r2SCAN+rVV10 predicts that Rb3CaCe2S6 in #12 has an average net Bader charge per Rb atom of 0.80 e, an average net Bader charge per Ca atom of 1.53 e, an average net Bader charge per Ce atom of 1.96 e and an average net Bader charge per S atom of -1.31 e.

r2SCAN meta-GGA predicts that Mg2Al in C2/m has an average net Bader charge per Mg atom of 0.80 e and an average net Bader charge per Al atom of -1.60 e.

r2SCAN meta-GGA gives La2Ru5B4 in #69 an average net Bader charge per La atom of 1.52 e, an average net Bader charge per Ru atom of -0.35 e and an average net Bader charge per B atom of -0.33 e.

r2SCAN meta-GGA gives La2Ru3Ga5 in #72 an average net Bader charge per La atom of 1.48 e, an average net Bader charge per Ru atom of -0.86 e and an average net Bader charge per Ga atom of -0.07 e.

r2SCAN meta-GGA predicts that CdZn3O4 in #31 has an average net Bader charge per Cd atom of 1.22 e, an average net Bader charge per Zn atom of 1.28 e and an average net Bader charge per O atom of -1.27 e.

r2SCAN meta-GGA gives V2Te3 in P-1 an average net Bader charge per V atom of 1.14 e and an average net Bader charge per Te atom of -0.76 e.

r2SCAN meta-GGA gives Co5IrPt6 in #71 an average net Bader charge per Co atom of 0.61 e, an average net Bader charge per Ir atom of -0.12 e and an average net Bader charge per Pt atom of -0.49 e.

r2SCAN+rVV10 predicts that ZnTc2O8 in #164 has an average net Bader charge per Zn atom of 1.54 e, an average net Bader charge per Tc atom of 2.65 e and an average net Bader charge per O atom of -0.85 e.

r2SCAN+U gives Tl2MnCrF6 in I4/mmm an average net Bader charge per Tl atom of 0.87 e, an average net Bader charge per Mn atom of 1.66 e, an average net Bader charge per Cr atom of 1.59 e and an average net Bader charge per F atom of -0.83 e.

r2SCAN+rVV10 gives C7H10N6O8S in P-1 an average net Bader charge per C atom of 0.40 e, an average net Bader charge per H atom of 0.47 e, an average net Bader charge per O atom of -0.69 e, an average net Bader charge per N atom of -0.33 e and an average net Bader charge per S atom of -0.06 e.

r2SCAN meta-GGA gives Ba2DyCu4O8 in #65 an average net Bader charge per Ba atom of 1.57 e, an average net Bader charge per Dy atom of 2.20 e, an average net Bader charge per Cu atom of 1.11 e and an average net Bader charge per O atom of -1.22 e.

r2SCAN+rVV10 predicts that Cu2TaSe4 in #111 has an average net Bader charge per Cu atom of 0.39 e, an average net Bader charge per Ta atom of 1.75 e and an average net Bader charge per Se atom of -0.63 e.

r2SCAN meta-GGA predicts that orthorhombic LiO2 has an average net Bader charge per Li atom of 0.90 e and an average net Bader charge per O atom of -0.45 e.

r2SCAN meta-GGA predicts that YNi9In2 in P4/mbm has an average net Bader charge per Y atom of 1.74 e, an average net Bader charge per Ni atom of -0.28 e and an average net Bader charge per In atom of 0.39 e.

r2SCAN+U gives CuRuTaO6 in #7 an average net Bader charge per Cu atom of 1.33 e, an average net Bader charge per Ru atom of 2.19 e, an average net Bader charge per Ta atom of 3.03 e and an average net Bader charge per O atom of -1.09 e.

r2SCAN+rVV10 gives C2H18CdN2O12S2 in #2 an average net Bader charge per N atom of -1.17 e, an average net Bader charge per H atom of 0.47 e, an average net Bader charge per Cd atom of 1.47 e, an average net Bader charge per C atom of 0.31 e, an average net Bader charge per S atom of 4.07 e and an average net Bader charge per O atom of -1.37 e.

r2SCAN meta-GGA predicts that La2MgS3 in #164 has an average net Bader charge per La atom of 1.55 e, an average net Bader charge per Mg atom of 1.71 e and an average net Bader charge per S atom of -1.61 e.

r2SCAN meta-GGA predicts that Sr2PdCu3As4 in P-4m2 has an average net Bader charge per Sr atom of 1.42 e, an average net Bader charge per Pd atom of -0.37 e, an average net Bader charge per Cu atom of 0.07 e and an average net Bader charge per As atom of -0.67 e.

r2SCAN meta-GGA gives La2PtSi in Amm2 an average net Bader charge per La atom of 1.43 e, an average net Bader charge per Pt atom of -1.71 e and an average net Bader charge per Si atom of -1.14 e.

r2SCAN meta-GGA gives La3Ga5NbO14 in #5 an average net Bader charge per La atom of 2.23 e, an average net Bader charge per Ga atom of 1.92 e, an average net Bader charge per Nb atom of 2.50 e and an average net Bader charge per O atom of -1.34 e.

r2SCAN meta-GGA predicts that Sr2Cu2Ga3 in #12 has an average net Bader charge per Sr atom of 1.35 e, an average net Bader charge per Cu atom of -0.58 e and an average net Bader charge per Ga atom of -0.51 e.

r2SCAN meta-GGA predicts that La2Rh3Si5 in #72 has an average net Bader charge per La atom of 1.53 e, an average net Bader charge per Rh atom of -1.11 e and an average net Bader charge per Si atom of 0.05 e.

r2SCAN meta-GGA gives Hf2ZrPd4As4 in #6 an average net Bader charge per Hf atom of 1.76 e, an average net Bader charge per Zr atom of 1.67 e, an average net Bader charge per Pd atom of -0.47 e and an average net Bader charge per As atom of -0.83 e.

r2SCAN+rVV10 gives PtIrSe4 in #10 an average net Bader charge per Pt atom of 0.13 e, an average net Bader charge per Ir atom of 0.25 e and an average net Bader charge per Se atom of -0.09 e.